Computed values

calcium strontium orthosilicate (SrCaSiO4) [P2_1/c] | DD-r²SCANH with spin-orbit coupling | calculated band-gap energy 8.19 eV
MgPd4P2 [Cmmm] | HSE | calculated band-gap energy 0.00 eV
CsRbAt2 [I41/amd] | HSE | calculated band-gap energy 3.95 eV
antimony(III) telluride (Sb2Te3) [P4/m] | HSE | calculated band-gap energy 0.00 eV; vs lab value: Sb2Te3 (phase not stated): band gap = 0.3 eV (approximate value, p-type)